Formula & System & Method & Result \\
\hline
second intermediate in the aqueous cleavage of the Si-Si bond of Si(OH)F-Si on an edge of a ten-atom cage cut from silicon and capped with H, as on a (100) face (a cluster model of silicon) by F⁻ with NH4⁺ & 3 further explicit waters, etchant at 1 mol/L, its parts already together, associative path; at this point: with the bond broken and a new group on the center & ωB97M-V/SMD//B3LYP-D4 & intrinsic atomic orbital partial charge on the central silicon atom 1.65 e; net atomic charge of the leaving Si from IAO population analysis -0.37 e \\
third transition state, OH⁻(aq) cleavage of Si-Si in SiF3-SiH2F (cluster model of Si) & 3 further explicit waters, etchant at 1 mol/L, associative path; at this point: 2 H transfers & ωB97M-V/SMD//B3LYP-D4 & intrinsic atomic orbital partial charge on the central silicon atom 2.09 e; net atomic charge of the leaving Si from IAO population analysis 0.25 e \\
third intermediate in the aqueous cleavage of the Si-Si bond of SiF3-SiF3 (a cluster model of silicon) by water & 3 further explicit waters, in pure water, associative path; at this point: with the bond broken and a new group on the center & ωB97M-V/SMD//B3LYP-D4 & intrinsic atomic orbital partial charge on the central silicon atom 2.12 e; net atomic charge of the leaving Si from IAO population analysis 0.97 e; Si-O WBO (newly formed bond) 0.86 \\
second intermediate in the aqueous cleavage of the Si-P bond of SiH2(OH)-PH2 (a cluster model of phosphorus-doped silicon) by NH2O⁻ & 3 further explicit waters, etchant at 1 mol/L, associative path; at this point: with the bond broken and a new group on the center & ωB97M-V/SMD//B3LYP-D4 & intrinsic atomic orbital partial charge on the central silicon atom 1.36 e; net atomic charge of the leaving P from IAO population analysis -0.68 e \\